Y<sub>6</sub>TeO<sub>12</sub> [#148], (0001) face, 3 O termination above 3 O and 3 Y by DFT (r2SCAN) -> surface energy 0.96 J/m²
half-Heusler TaRuSb, C<sub>Sb</sub> by r²SCAN with HSE06 band edges -> transition level above valence band (+3/+1) 0.33 eV, transition level below conduction band (+3/+1) 0.96 eV, transition level above valence band (+1/0) 0.46 eV, transition level below conduction band (+1/0) 0.83 eV, transition level above valence band (0/-1) 0.58 eV, transition level below conduction band (0/-1) 0.72 eV
AgGaP<sub>2</sub>Se<sub>6</sub> [#163], S<sub>Se</sub> by r²SCAN+rVV10 with HSE06 band edges -> transition level above valence band (+1/0) 0.12 eV, transition level below conduction band (+1/0) 1.24 eV
6H-SiC, V<sub>Si</sub>, site 2b at 1/3 2/3 0.17 by hybrid DFT (HSE06) -> zero phonon line (electron capture at charge +2) 1.49 eV, relaxation energy (electron capture at charge +2) 0.33 eV, mean phonon energy (electron capture at charge +2) 95 meV, lower bound on the Huang Rhys factor (electron capture at charge +2) 3.5, classical barrier to nonradiative capture (electron capture at charge +2) 0.99 eV, emission peak if radiative (electron capture at charge +2) 1.15 eV